Simulation summary

[HSE06 hybrid DFT] 4H-SiC (space group P63mc), B on Si's site next to F on C's site, 4H polytype, charge +1, spin 1/2, on the hexagonal site of Si and the quasi-cubic site of C, about C1 symmetry, nucleus: Si with 4 C at 1.89 to 1.92 Å, 3.11 Å from the atom with the most spin (remark: this charge is never the stable one; the isotropic part lacks core polarization): isotropic ²⁹Si hyperfine coupling a = -103 MHz, axial ²⁹Si hyperfine coupling b (A∥ = a + 2b) = -0.97 MHz